{"formula": "K2AuH", "sg": "Cmcm", "xc": "r²SCAN+rVV10", "dNN(K–H) [Å]": 2.70, "first-neighbor distance r(Au–Au) [Å]": 2.85}
{"formula": "Ag4SbTe2", "sg": "C2, no. 5", "xc": "r²SCAN+rVV10", "dNN(Ag–Te) [Å]": 2.76, "dNN(Ag–Sb) [Å]": 2.79, "first-neighbor distance r(Ag–Ag) [Å]": 2.82}
{"formula": "Pu3LiK4O8", "sg": "R-3m, no. 166", "xc": "DFT (r2SCAN)", "dNN(Pu–O) [Å]": 2.27, "dNN(Li–O) [Å]": 2.45, "dNN(K–O) [Å]": 2.69}
{"formula": "Al2SrBa", "sg": "Amm2, no. 38", "xc": "DFT (r2SCAN)", "first-neighbor distance r(Al–Al) [Å]": 2.65, "dNN(Sr–Al) [Å]": 3.46, "dNN(Ba–Al) [Å]": 3.56}
{"formula": "Na5AgCl6", "sg": "C2/m", "xc": "DFT (r2SCAN)", "dNN(Ag–Cl) [Å]": 2.79, "dNN(Na–Cl) [Å]": 2.79}
{"formula": "AlHg2KS4", "sg": "I222, no. 23", "xc": "r²SCAN+rVV10", "dNN(Al–S) [Å]": 2.27, "dNN(Hg–S) [Å]": 2.38, "dNN(K–S) [Å]": 3.33}
{"formula": "SrZnMn(PO4)2", "sg": "P-1", "xc": "r²SCAN+U", "dNN(P–O) [Å]": 1.51, "dNN(Zn–O) [Å]": 1.93, "dNN(Mn–O) [Å]": 2.08, "dNN(Sr–O) [Å]": 2.55}
{"formula": "Zn11Pr", "sg": "I4_1/amd, no. 141", "xc": "DFT (r2SCAN)", "first-neighbor distance r(Zn–Zn) [Å]": 2.57, "dNN(Pr–Zn) [Å]": 3.25}
{"formula": "CaMg5", "sg": "F-43m", "xc": "DFT (r2SCAN)", "first-neighbor distance r(Mg–Mg) [Å]": 3.01, "dNN(Ca–Mg) [Å]": 3.53}
{"formula": "KNa2PO2S2", "sg": "C2", "xc": "DFT (r2SCAN)", "dNN(P–O) [Å]": 1.53, "dNN(P–S) [Å]": 2.07, "dNN(Na–O) [Å]": 2.24, "dNN(K–O) [Å]": 2.94}
{"formula": "IrMoV6", "sg": "Amm2, no. 38", "xc": "DFT (r2SCAN)", "first-neighbor distance r(V–V) [Å]": 2.56, "dNN(V–Ir) [Å]": 2.57, "dNN(V–Mo) [Å]": 2.57}
{"formula": "RhNb4C2", "sg": "Cmcm, no. 63", "xc": "DFT (r2SCAN)", "dNN(Nb–C) [Å]": 2.18, "dNN(Nb–Rh) [Å]": 2.57}
{"formula": "Mo2Y5C7", "sg": "Cmmm, no. 65", "xc": "DFT (r2SCAN)", "first-neighbor distance r(C–C) [Å]": 1.35, "dNN(Mo–C) [Å]": 2.09, "dNN(Y–C) [Å]": 2.40}
{"formula": "Pd3NiTi2HfAs4", "sg": "Pm, no. 6", "xc": "DFT (r2SCAN)", "dNN(Ni–As) [Å]": 2.39, "dNN(Pd–As) [Å]": 2.42, "dNN(Ti–As) [Å]": 2.55, "dNN(Hf–As) [Å]": 2.67}
{"formula": "RbTlGe2F6", "sg": "C2/c", "xc": "DFT (r2SCAN)", "dNN(Ge–F) [Å]": 1.82, "dNN(Tl–F) [Å]": 2.56, "dNN(Rb–F) [Å]": 2.78}
{"formula": "BiIn3Zr12", "sg": "Pmmm, no. 47", "xc": "DFT (r2SCAN)", "first-neighbor distance r(Zr–Zr) [Å]": 2.77, "dNN(Zr–In) [Å]": 3.14, "dNN(Zr–Bi) [Å]": 3.17}
{"formula": "VRh2Ge", "sg": "Cmcm, no. 63", "xc": "DFT (r2SCAN)", "dNN(Rh–Ge) [Å]": 2.49, "dNN(Rh–V) [Å]": 2.62}
{"formula": "Y2Ni2B2CN", "sg": "P4mm", "xc": "DFT (r2SCAN)", "dNN(B–N) [Å]": 1.45, "dNN(B–C) [Å]": 1.50, "dNN(Ni–B) [Å]": 2.10, "dNN(Y–N) [Å]": 2.38, "dNN(Y–C) [Å]": 2.40}
{"formula": "PuCrK2S4", "sg": "P2/m, no. 10", "xc": "DFT (r2SCAN)", "dNN(Cr–S) [Å]": 2.52, "dNN(Pu–S) [Å]": 2.75, "dNN(K–S) [Å]": 3.08}
{"formula": "langasite-type NbAl3Ca3Si2O14", "xc": "DFT (r2SCAN)", "dNN(Si–O) [Å]": 1.60, "dNN(Al–O) [Å]": 1.76, "dNN(Nb–O) [Å]": 1.98, "dNN(Ca–O) [Å]": 2.36}
{"formula": "Bi2SnZr6", "sg": "P-62m, no. 189", "xc": "DFT (r2SCAN)", "dNN(Zr–Sn) [Å]": 2.82, "dNN(Zr–Bi) [Å]": 2.96}
{"formula": "C9H16B10O", "sg": "P-1, no. 2", "xc": "r²SCAN+rVV10", "dNN(C–H) [Å]": 1.08, "dNN(H–B) [Å]": 1.18, "dNN(C–O) [Å]": 1.37, "first-neighbor distance r(C–C) [Å]": 1.38, "dNN(B–O) [Å]": 1.41}
{"formula": "RbHgRuBr6", "sg": "P312", "xc": "r²SCAN+rVV10", "dNN(Ru–Br) [Å]": 2.51, "dNN(Hg–Br) [Å]": 2.82, "dNN(Rb–Br) [Å]": 3.36}
{"formula": "VW3P6O24", "sg": "P1, no. 1", "xc": "r²SCAN+U", "dNN(P–O) [Å]": 1.48, "dNN(W–O) [Å]": 1.88, "dNN(V–O) [Å]": 1.97}
{"formula": "UBi3Tl3Se8", "sg": "R-3m, no. 166", "xc": "r²SCAN+rVV10", "dNN(U–Se) [Å]": 2.86, "dNN(Bi–Se) [Å]": 2.94, "dNN(Tl–Se) [Å]": 3.24}
{"formula": "Ba2GeSe", "sg": "Cmcm, no. 63", "xc": "r²SCAN+rVV10", "first-neighbor distance r(Ge–Ge) [Å]": 2.71, "dNN(Ba–Se) [Å]": 3.25}
{"formula": "ZrLa2Cs2Se6", "sg": "C2/m, no. 12", "xc": "r²SCAN+rVV10", "dNN(Zr–Se) [Å]": 2.73, "dNN(La–Se) [Å]": 3.00, "dNN(Cs–Se) [Å]": 3.57}
{"formula": "Cs3Ge2I4Br3", "sg": "Immm, no. 71", "xc": "r²SCAN+rVV10", "dNN(Ge–Br) [Å]": 2.77, "dNN(Ge–I) [Å]": 2.92, "dNN(Cs–I) [Å]": 3.81}
{"formula": "Br2Cl", "sg": "Cmcm, no. 63", "xc": "r²SCAN+rVV10", "dNN(Br–Cl) [Å]": 2.43, "first-neighbor distance r(Br–Br) [Å]": 2.50}
{"formula": "Bi2Te3", "sg": "Fmm2, no. 42", "xc": "r²SCAN+rVV10", "dNN(Bi–Te) [Å]": 3.05}
{"formula": "CsLiSiP2", "sg": "C2/m", "xc": "r²SCAN+rVV10", "dNN(Si–P) [Å]": 2.24, "dNN(Li–P) [Å]": 2.39, "dNN(Cs–P) [Å]": 3.54}
{"formula": "PuScI6", "sg": "C2/m, no. 12", "xc": "r²SCAN+rVV10", "dNN(Sc–I) [Å]": 2.90, "dNN(Pu–I) [Å]": 3.08}